Crystal & Case & Theory & Mean electron mass [m_e] & measured \\
\hline
α-trisilicon tetranitride & +1.6% isotropic strain within the (11-20) plane & GFN1-xTB (tight binding) & 0.89 & Si3N4 (amorphous): electron mass = 0.5 m_e (film, approximate value) \\